First-principles data

1. Cu2HgSiS2Te2 (space group Fmm2): hybrid DFT (HSE06) unit-cell edge length a 8.264 Å, unit-cell edge length b 8.372 Å, c 11.03 Å, ρ_calc 5.876 g/cm^3, nearest-neighbor distance averaged over all atoms 2.360 Å, average distance between S and its 3 nearest neighbours 2.287 Å
2. CoCu2 (space group Fm-3m): DFT (PBEsol) unit-cell edge length a 5.434 Å, ρ_calc 7.702 g/cm^3, nearest-neighbor distance averaged over all atoms 2.353 Å, shortest interatomic distance 2.353 Å
3. HfSTe (space group P2_1/m), nitrogen at the sulfur position, site fraction 1/8: r²SCAN+D3(BJ) unit-cell edge length a 6.568 Å, unit-cell edge length b 3.725 Å, c 6.770 Å, mean dopant–neighbour distance over the 3 closest atoms 2.034 Å, relative change in mean atomic volume -1.072 %
4. Ba2Nb5O9 (space group P4/mmm), calcium at the niobium position (4-fold site), site fraction 1/10: DFT (r2SCAN) unit-cell edge length a 4.187 Å, c 12.35 Å, mean dopant–neighbour distance over the 4 closest atoms 2.235 Å, relative change in mean atomic volume 1.213 %
5. Pd, substitutional tungsten dopant, site fraction 1/27: DFT (r2SCAN) unit-cell edge length a 3.906 Å, mean dopant–neighbour distance over the 12 closest atoms 2.714 Å, relative change in mean atomic volume -0.040 %
6. Sc3AuIn2 (space group P4/mmm), gallium at the indium position, site fraction 1/8: DFT (r2SCAN) unit-cell edge length a 3.364 Å, c 11.19 Å, mean dopant–neighbour distance over the 14 closest atoms 3.230 Å, relative change in mean atomic volume -1.383 %
7. Ti2Sn (space group I4/mmm): DFT (r2SCAN) unit-cell edge length a 3.471 Å, c 9.078 Å, ρ_calc 6.513 g/cm^3, nearest-neighbor distance averaged over all atoms 2.867 Å, shortest interatomic distance 2.850 Å
8. AgBSe2 (space group P1): DFT (PBEsol) unit-cell edge length a 4.446 Å, unit-cell edge length b 7.270 Å, c 7.273 Å
9. La4Zn3Bi8 (space group Fmm2): DFT (PBEsol) unit-cell edge length a 9.190 Å, unit-cell edge length b 9.190 Å, c 20.04 Å
10. HfVO4, (001) film, about 10 Å thick ({110} on the underlying tetragonal axes): DFT (PBEsol) unit-cell edge length a 3.070 Å, unit-cell edge length b 6.572 Å, nearest-neighbor distance averaged over all atoms 1.898 Å, vertical distance between the top and bottom atoms 9.484 Å
11. HfNAt, oxygen at the nitrogen position in a sheet, site fraction 1/8: DFT (r2SCAN) unit-cell edge length a 3.788 Å, unit-cell edge length b 4.137 Å, vertical distance between the top and bottom atoms 6.344 Å, mean dopant–neighbour distance over the 4 closest atoms 2.205 Å, change in the in-plane area per atom 1.183 %
12. IrGaS (space group Pmn2_1), bromine at the sulfur position, site fraction 1/8: DFT (r2SCAN) unit-cell edge length a 2.964 Å, unit-cell edge length b 5.469 Å, c 6.174 Å, mean dopant–neighbour distance over the 4 closest atoms 2.589 Å, relative change in mean atomic volume 2.378 %